DFT results

| formula | symmetry | functional | result |
|---|---|---|---|
| LaPd2B2C | I4/mmm | r²SCAN | mean Bader charge (La) 1.71 e; mean Bader charge (Pd) -0.40 e; mean Bader charge (B) 0.77 e; mean Bader charge (C) -2.45 e |
| La12MgAl3 | P4/mmm | r²SCAN | mean Bader charge (La) 0.45 e; mean Bader charge (Mg) -0.59 e; mean Bader charge (Al) -1.58 e |
| Y6P5Br | C2/m | r²SCAN | mean Bader charge (Y) 1.80 e; mean Bader charge (P) -1.98 e; mean Bader charge (Br) -0.92 e |
| monoclinic RbK5Br6 | C2/m | r2SCAN+rVV10 | mean Bader charge (Rb) 0.83 e; mean Bader charge (K) 0.84 e; mean Bader charge (Br) -0.84 e |
| cubic AgBi<sub>5</sub>Te<sub>8</sub> | F-43m | r2SCAN+rVV10 | mean Bader charge (Ag) 0.22 e; mean Bader charge (Bi) 0.83 e; mean Bader charge (Te) -0.55 e |
| enargite-type Cu<sub>3</sub>PSe<sub>4</sub> | - | r²SCAN | mean Bader charge (Cu) 0.44 e; mean Bader charge (P) 0.44 e; mean Bader charge (Se) -0.44 e |
| orthorhombic BaSrAuIn | Amm2 | r²SCAN | mean Bader charge (Ba) 1.16 e; mean Bader charge (Sr) 1.30 e; mean Bader charge (Au) -1.48 e; mean Bader charge (In) -0.98 e |
| hR24-WB3 | R-3m | r²SCAN | mean Bader charge (W) 1.35 e; mean Bader charge (B) -0.45 e |
| ZrMoO4 | I41/amd | r2SCAN+U | mean Bader charge (Zr) 2.72 e; mean Bader charge (Mo) 2.38 e; mean Bader charge (O) -1.27 e |
| monoclinic CaY<sub>5</sub>S<sub>6</sub> | C2/m | r²SCAN | mean Bader charge (Ca) 1.42 e; mean Bader charge (Y) 1.74 e; mean Bader charge (S) -1.69 e |
| triclinic Y<sub>13</sub>Ru<sub>2</sub> | P-1 | r²SCAN | mean Bader charge (Y) 0.60 e; mean Bader charge (Ru) -3.42 e |
| tetragonal Ni<sub>2</sub>PdPt<sub>3</sub> | P4/mmm | r²SCAN | mean Bader charge (Ni) 0.47 e; mean Bader charge (Pd) 0.09 e; mean Bader charge (Pt) -0.35 e |
| orthorhombic BiTaO<sub>4</sub> | - | r²SCAN | mean Bader charge (Bi) 2.00 e; mean Bader charge (Ta) 3.05 e; mean Bader charge (O) -1.26 e |
| rhombohedral FeZr<sub>3</sub>F<sub>15</sub> | R-3c | r2SCAN+U | mean Bader charge (Fe) 2.19 e; mean Bader charge (Zr) 2.95 e; mean Bader charge (F) -0.74 e |
| triclinic C<sub>26</sub>H<sub>26</sub>BrN<sub>3</sub>O<sub>3</sub> | P1 | r2SCAN+rVV10 | mean Bader charge (C) 0.22 e; mean Bader charge (H) 0.06 e; mean Bader charge (O) -1.20 e; mean Bader charge (N) -1.24 e; mean Bader charge (Br) -0.07 e |
| KBS4O12Cl4 | Cc | r²SCAN | mean Bader charge (K) 0.93 e; mean Bader charge (B) 2.45 e; mean Bader charge (S) 3.51 e; mean Bader charge (Cl) -0.21 e; mean Bader charge (O) -1.38 e |
| TiTaSi | Fddd | r²SCAN | mean Bader charge (Ti) 1.17 e; mean Bader charge (Ta) 0.31 e; mean Bader charge (Si) -1.48 e |
| orthorhombic BaYCu<sub>10</sub> | Pmmm | r²SCAN | mean Bader charge (Ba) 1.15 e; mean Bader charge (Y) 1.76 e; mean Bader charge (Cu) -0.29 e |
| hexagonal W<sub>3</sub>MoSe<sub>4</sub>S<sub>4</sub> | P-6m2 | r2SCAN+rVV10 | mean Bader charge (W) 1.26 e; mean Bader charge (Mo) 1.33 e; mean Bader charge (Se) -0.57 e; mean Bader charge (S) -0.71 e |
| orthorhombic Ta<sub>2</sub>Ni<sub>3</sub>Ir<sub>3</sub> | Pmmm | r²SCAN | mean Bader charge (Ta) 1.61 e; mean Bader charge (Ni) -0.15 e; mean Bader charge (Ir) -0.93 e |
| TlPdPaS3 | Cmcm | r2SCAN+rVV10 | mean Bader charge (Tl) 0.62 e; mean Bader charge (Pd) -0.01 e; mean Bader charge (Pa) 2.24 e; mean Bader charge (S) -0.95 e |
| Na3Np3ZrS8 | R-3m | r²SCAN | mean Bader charge (Na) 0.87 e; mean Bader charge (Np) 1.88 e; mean Bader charge (Zr) 2.19 e; mean Bader charge (S) -1.31 e |
| orthorhombic AgNiSnS<sub>4</sub> | Imma | r²SCAN | mean Bader charge (Ag) 0.46 e; mean Bader charge (Ni) 0.84 e; mean Bader charge (Sn) 1.67 e; mean Bader charge (S) -0.74 e |
| tetragonal Ru<sub>4</sub>Zn<sub>3</sub> | I4/mmm | r²SCAN | mean Bader charge (Ru) -0.14 e; mean Bader charge (Zn) 0.18 e |
| orthorhombic Zr<sub>4</sub>V<sub>3</sub>Mn<sub>5</sub> | Amm2 | r²SCAN | mean Bader charge (Zr) 1.13 e; mean Bader charge (V) -0.07 e; mean Bader charge (Mn) -0.86 e |
| trigonal MgBr<sub>2</sub> | P-3m1 | r2SCAN+rVV10 | mean Bader charge (Mg) 1.71 e; mean Bader charge (Br) -0.86 e |
| rhombohedral NiPd<sub>3</sub>As<sub>8</sub> | R-3 | r²SCAN | mean Bader charge (Ni) 0.13 e; mean Bader charge (Pd) -0.12 e; mean Bader charge (As) 0.03 e |
| Na2Si2O5 | P21/c | r²SCAN | mean Bader charge (Na) 0.89 e; mean Bader charge (Si) 3.33 e; mean Bader charge (O) -1.69 e |
| tetragonal Li<sub>6</sub>Si<sub>2</sub>O<sub>7</sub> | P-42<sub>1</sub>m | r²SCAN | mean Bader charge (Li) 0.90 e; mean Bader charge (Si) 3.30 e; mean Bader charge (O) -1.71 e |
| cubic Zr<sub>32</sub>C<sub>31</sub> | Pm-3m | r²SCAN | mean Bader charge (Zr) 1.96 e; mean Bader charge (C) -2.02 e |
| Fe7Al12 | P-1 | r²SCAN | mean Bader charge (Fe) -2.19 e; mean Bader charge (Al) 1.28 e |
| cubic Ti<sub>3</sub>WN<sub>4</sub> | Pm-3m | r²SCAN | mean Bader charge (Ti) 1.80 e; mean Bader charge (W) 1.86 e; mean Bader charge (N) -1.81 e |